DFT results

[r2SCAN+rVV10 shifted to the HSE06 gap] C9H6O4Zn (P21/c): refractive index extrapolated to infinite wavelength = 1.80, optical permittivity ε_opt = 3.24, RI at 589 nm = 1.85, long-wavelength refractive-index anisotropy = 0.218, Δn at 589 nm = 0.250, Abbe number Vd = 20
[r2SCAN] K2AgAlH6 (I4/mmm): hole eff. mass (ab plane) = 0.40 m0, effective mass of holes in the c direction = 0.45 m0
[r2SCAN] FeMn2 (C2/c): worst-axis ρ0λ = 20.0 ×10⁻¹⁶ Ω m²
[r2SCAN+rVV10] ordered Hf0.25Zr0.75Se2 (R-3m): average Hf Bader charge = 2.08 e, average Zr Bader charge = 2.04 e, average Se Bader charge = -1.03 e
[r2SCAN] Zn2Rh7La3 (R-3m): partial DOS of La 5d states at EF per eV and La atom = 0.26, partial DOS of La 4f states at EF per eV and La atom = 0.047, partial DOS of Rh 4d states at EF per eV and Rh atom = 0.53, partial DOS of Zn 3d states at EF per eV and Zn atom = 0.014
[r2SCAN+rVV10] C7H13EuN2O12 (P-1): depth of the other spin channel's band edge below the valence band maximum = 0.09 eV, spin splitting between the conduction band edges = 2.39 eV
[r2SCAN] Rh4ScCa (F-43m): ωp = 4.64 eV, rms band velocity at the Fermi level = 4.74 ×10⁵ m/s, ρ0λ product = 11.4 ×10⁻¹⁶ Ω m²
[r2SCAN+U shifted to the HSE06 gap] Fe6O7F5 (C2): n (λ = 589 nm, E at 27° to c) = 2.02, n (E ∥ b, λ = 589 nm) = 3.12, index of refraction at 589 nm along a principal axis tilted 53° from a = 3.19